Computed values

Compound, Space group, Case, Method, Result
ordered Cd0.25Zn0.75S, "P-4m2, No. 115", -, r2SCAN+D4, lowest Γ-point phonon frequency excluding acoustic modes (imaginary reported as negative) 54.79 cm^-1; mean high-frequency relative permittivity 5.480; orientationally averaged refractive index in the long-wavelength limit 2.341; Δn (n_e − n_o) 0.015
LuAlTa2O8, P2/m, on the lattice of ScAlTa2O8, r2SCAN, nearest-neighbor distance averaged over all atoms 1.946 Å; average Lu-site bond length (6 nearest neighbors) 2.149 Å